{"formula": "WMoTe2Se2", "sg": "P-6m2", "case": "carriers: holes", "xc": "a model fitted to full electron-phonon transport (PBEsol, on bands fitted to HSE06's, with spin-orbit coupling)", "best power factor with holes, as a mean over directions, by a model fitted to full matrix elements [μW/(cm K²)]": 23}